Task: estimate the r²SCAN result for Hf2Zr3GaAl3 in No. 193.
Answer: magnetic moment per atom 0.11 μB/atom